| Formula | Space group | Functional | Remark | Magnetization M [Bohr magnetons per atom] |
|---|---|---|---|---|
| Y5Ni4AuSnSb4 | I-4 | DFT (r2SCAN) | - | 0.00 |
| Cs6K4Pd3Pt2C10 | C2/m, No. 12 | DFT (r2SCAN) | - | 0.00 |
| CsAgSe | Cmcm, No. 63 | r²SCAN+rVV10 | - | 0.00 |
| bismuth oxytelluride | C2/m, No. 12 | DFT (r2SCAN) | - | 0.00 |
| LiScIrH6 | F-43m, No. 216 | DFT (r2SCAN) | - | 0.00 |
| ordered TaGe0.25Si1.75 | P3212, No. 153 | DFT (r2SCAN) | - | 0.00 |
| sodium azide | Pa-3, No. 205 | DFT (r2SCAN) | - | 0.00 |
| LiZr3TaN6 | Ia-3, No. 206 | DFT (r2SCAN) | - | 0.00 |
| lithium superoxide | Cmc21, No. 36 | DFT (r2SCAN) | the magnetic order is undecided | 0.33 |
| calcium metatantalate | P42/mnm, No. 136 | DFT (r2SCAN) | - | 0.00 |
| Sb5Te11 | R-3m | rev-vdW-DF2 | - | 0.00 |
| LiRaN | P213, No. 198 | r²SCAN+rVV10 | - | 0.00 |
| Al6As4O15 | P-1, No. 2 | DFT (r2SCAN) | - | 0.00 |
| Mg2MnAu3Sb3 | Imm2 | DFT (r2SCAN) | - | 0.00 |
| PbThTe3 | Fddd | DFT (r2SCAN) | - | 0.00 |
| Be4GeTe5 | P3m1, No. 156 | HSEsol | - | 0.00 |
| Li13I17 | Fmm2, No. 42 | r²SCAN+D4 | - | 0.00 |
| AlGe8Sb | R3m | r²SCAN+rVV10 | - | 0.00 |
| Be3SiAs2Te2 | Cmm2, No. 35 | DFT (r2SCAN) | - | 0.00 |
| ordered Sn0.5Ge0.5Se0.125S0.875 | Pm, No. 6 | rev-vdW-DF2 | - | 0.00 |
| BaMgZnP2 | P3m1 | r²SCAN+rVV10 | - | 0.00 |
| Li2MgTa2Nb2O8 | Pm, No. 6 | DFT (r2SCAN) | - | 0.00 |
| Bi2MnO4 | P4/ncc, No. 130 | r²SCAN+U | - | 0.00 |
| UCo | I213, No. 199 | DFT (r2SCAN) | - | 0.00 |